Computed values

- rhombohedral Ge1 N1 Ti6 (space group R-3m): DFT (r2SCAN) N 2p orbital occupancy per atom 4.2, occupied N 2p band center relative to the Fermi level -5.68 eV